Calculated properties

[PBEsol] Zn3Be2S4Se [I-4m2]: directionally averaged hole effective mass (harmonic mean) = 0.412 m_e
[HSE06+D3] C14H12F4At2N2 [P21/c] (remark: doubtful: two programs disagree under rVV10): directionally averaged hole effective mass (harmonic mean) = 4.314 m_e
[MACE-MPA-0 (machine-learned potential)] Cd2 La3 Sn2 [Immm]: shear modulus (VRH average) = 20.72 GPa, aggregate Young's modulus Y (VRH) = 54.00 GPa, VRH Poisson's ratio = 0.303, polycrystalline longitudinal elastic wave velocity v_l = 3.309 km/s, transverse elastic wave velocity in the polycrystal = 1.758 km/s, Θ_D (elastic) = 186.0 K
[rVV10] fcc Ar [Fm-3m]: cell volume per atom = 34.6 Å3/atom
[SevenNet-l3i5 (machine-learned potential)] Pb2NbIrO6 [Fm-3m]: ΔH_f = -1.44 eV/atom
[PET-OMat-S (machine-learned potential)] Hf1 Ni3 Pd1 Sb4 Zr2 [Pm], biaxially strained by -1.6% in the (001) plane: cell volume per atom = 19.2 Å3/atom
[r²SCAN+SOC] Zn3S2Se [R3m]: ΔH_f = -0.93 eV/atom
[AM05] Pb2MoO5 [I4mm]: directionally averaged hole effective mass (harmonic mean) = 0.954 m_e